[evGW0@r2SCAN] O6 Pb1 Sn2 Sr1 (#132): theoretical Eg = 3.77 eV
[PET-OMat-S (machine-learned potential)] Co1 Nb3 Zr1 (#160): bulk modulus B = 149 GPa
[DFT (r2SCAN)] Ag2 Ge1 Hg1 S2 Te2 (#39): theoretical Eg = 0.46 eV
[hybrid DFT (HSE06)] Co1 Ga1 Ni2 (#123), -1% biaxial strain in the (001) plane: theoretical Eg = 0.00 eV